| Compound | Symmetry | System | Theory | Remark | Result |
|---|---|---|---|---|---|
| BaMgAsF | P4/nmm, #129 | Nd_Ba | HSE06 | further charges may be stable; 4f levels left out | trap level Et − Ev (+/0) 2.17 eV; trap depth Ec − Et (+/0) 0.03 eV |
| MgTiIrAl | F-43m | Si on Al's site, in the growth that favours it most | r2SCAN with HSE06 band edges | - | formation energy in the +1 charge state with the Fermi level at the valence band maximum 0.11 eV; formation energy in the 0 charge state with the Fermi level at the valence band maximum 1.72 eV |
| InGaAlSb3 | Imm2, #44 | H_i | r2SCAN+rVV10 with HSE06 band edges | - | trap level Et − Ev (+/-) 0.41 eV; trap depth Ec − Et (+/-) 0.53 eV |
| Pd5B2 | C2/c, #15 | (0 0 1)-oriented surface, outermost layer B (out of PdB), subsurface Pd (out of PdB) and Pd | r2SCAN | - | outward relaxation of surface B atoms relative to the slab center -2.17 Å |
| BAs | F-43m | Zn migration by the vacancy mechanism, zinc-blende, on B's site, paired with a vacancy of B, charge -4 | HSE06 | The guest and the vacancy have formal charges of one sign, so they may repel, and be kept together only by the definition; In r2SCAN a form with the empty site further from the guest, or the host further rearranged, lies up to 0.2 eV below the lowest compact form; The r2SCAN search in 216 sites also met a path whose top is at only about 3.1 eV | 3D migration barrier 3.96 eV; highest transition-state energy among solute hops 1.42 eV |
| BiSb3Te6 | Cm, #8 | H_i | r2SCAN+rVV10 with HSE06 band edges | - | trap level Et − Ev (+/-) 0.34 eV; trap depth Ec − Et (+/-) 0.17 eV |
| SrMg2Bi2 | P-3m1, #164 | H_i | r2SCAN+rVV10 with HSE06 band edges | - | trap level Et − Ev (+/-) 0.20 eV; trap depth Ec − Et (+/-) 0.93 eV |
| Y4RhAl | F-43m, #216 | (1 1 1)-oriented surface, outermost layer 4 Y, subsurface 3 Rh | r2SCAN | - | vacuum work function 3.1 eV |
| 1H-CaAlSi | P-6m2, #187 | (Al_Si + Si_Al) defect complex, charge: 0 | r2SCAN | - | formation energy of a close antisite pair 0.53 eV |
| YWN3 | P2_1/m, #11 | V_W | HSE06 | - | trap level Et − Ev (0/-) 2.19 eV; trap depth Ec − Et (0/-) 0.20 eV |
| BaAgP | P6_3/mmc, #194 | (0001)-oriented surface, outermost layer a half-occupied layer of Ba, subsurface AgP | r2SCAN+rVV10 | The ionisation energy lies outside the usual range, so it may be wrong | E_surf 1.0 J/m^2 |
| rhombohedral YOF | R-3m | Zr on Y's site | HSE06 | - | ZPL position for hole capture by a center of charge 0 5.56 eV; dFC (hole capture, initial charge state 0) 1.35 eV; average vibrational quantum for hole capture by a center of charge 0 66 meV; lower limit on the Huang–Rhys factor for hole capture by a center of charge 0 20.5; classical nonradiative hole-trapping barrier (defect charge 0 before capture) 3.30 eV; emission peak energy for radiative hole capture in charge state 0 4.21 eV |
| gallium nitride | - | copper interstitial migration, 1+ charge state | RPA+ on r2SCAN's orbitals | this method missed its lab check | migration barrier in the (0 0 1) plane 0.78 eV |
| LuIr3B2 | P6/mmm, #191 | (11-21)-oriented surface, outermost layer a half-occupied layer of Ir, subsurface LuIr2B2 | r2SCAN | - | E_surf 2.0 J/m^2 |
| Mn2Ga2Ge | C2/m, #12 | (1 0 0)-oriented surface, outermost layer MnGa, subsurface MnGa | r2SCAN | - | vacuum work function 4.0 eV |
| scheelite-type strontium molybdate | - | O_i, in the growth that favours it most | r2SCAN with HSE06 band edges | further charges may be stable | midgap formation energy 2.55 eV |
| Fe4Al3Ge | P4/mmm, #123 | (1 0 0)-oriented surface, outermost layer Al3Ge, subsurface 4 Fe and, on the other side, outermost layer 4 Fe, subsurface Al3Ge | r2SCAN | - | surface energy γ̄ (mean of top and bottom surfaces) 1.97 J/m^2; directionally averaged mean tensile surface stress f 2.0 N/m |
| CoPt2Te6 | C2/m | - | r2SCAN+rVV10 | - | geometric thickness of one layer (without vdW radii) 2.93 Å; layer-to-layer distance in the crystal 5.93 Å; closest interlayer contact distance 3.81 Å |
| UNi2B2C | I4/mmm, #139 | (1 1 2)-oriented surface, outermost layer B, subsurface UNi2C | r2SCAN | - | E_surf 1.9 J/m^2 |
| brannerite-type cadmium metavanadate | C2/m, #12 | Ni_V, in the growth that favours it most | r2SCAN with HSE06 band edges | - | midgap formation energy 3.47 eV |
| Tb2RuB6 | Pbam, #55 | (0 1 0)-oriented surface, outermost layer B, subsurface TbB and, on the other side, outermost layer B, subsurface B | r2SCAN | - | surface energy γ̄ (mean of top and bottom surfaces) 2.78 J/m^2; directionally averaged mean tensile surface stress f 1.8 N/m |
| Co2Pt | C2/m, #12 | (1 0 0)-oriented surface, outermost layer a half-occupied layer of Co, subsurface CoPt | r2SCAN | - | outward relaxation of surface Co atoms relative to the slab center -0.24 Å |
| BaMnFeF7 | P21/c | (10-2) surface, ending in F over F, F and F | r2SCAN+U | - | outward relaxation of surface F atoms relative to the slab center -0.20 Å |
| ZnSO4 | Cmcm | (112) surface, ending in O over O and O, from the bulk band edges | HSE06 | - | ionization energy 9.2 eV |
| BaSn2Cl6 | C2/m, #12 | - | r2SCAN+rVV10 | - | E_exf 17.7 meV Å⁻²; exfoliation energy 59 meV atom⁻¹; exfoliation energy relative to a lower-energy bulk stacking 18.0 meV Å⁻² |
| Hf3SiO8 | I-42m | (001) surface, ending in 2 O over HfSi, from the bulk band edges | HSE06 | - | ionization energy 8.8 eV |
| ZnGeAsP | I2_12_12_1, #24 | (0 1 1)-oriented surface, outermost layer a half-occupied layer of As, subsurface Zn, from the bulk band edges | r2SCAN | - | ionization energy 4.7 eV |
| AgCuCdGeSe4 | I-4, #82 | Cr_Cu, in the growth that favours it most | r2SCAN+rVV10 with HSE06 band edges | further charges may be stable | midgap formation energy 1.23 eV |
| Zr2NiAl3 | R-3m, #166 | (01-12)-oriented surface, outermost layer a half-occupied layer of Zr, subsurface 2 Al | r2SCAN | - | vacuum work function 3.7 eV |
| Heusler ScPd2Pb | - | (1 1 0)-oriented surface, outermost layer ScPd2Pb, subsurface ScPd2Pb | r2SCAN | - | vacuum work function 4.0 eV |
| Ba3Al2F12 | Pnnm, #58 | F_i, in the growth that favours it most | r2SCAN with HSE06 band edges | - | formation energy in the +1 charge state with the Fermi level at the valence band maximum 0.22 eV; formation energy in the 0 charge state with the Fermi level at the valence band maximum 1.66 eV; formation energy in the -1 charge state with the Fermi level at the valence band maximum 4.17 eV |
| MgFeIr4Ga2 | P4/mmm, #123 | (1 0 1)-oriented surface, outermost layer 2 Ir, subsurface 2 Ga and, on the other side, outermost layer MgFe, subsurface 2 Ir | r2SCAN | - | surface energy γ̄ (mean of top and bottom surfaces) 2.53 J/m^2; directionally averaged mean tensile surface stress f 2.8 N/m |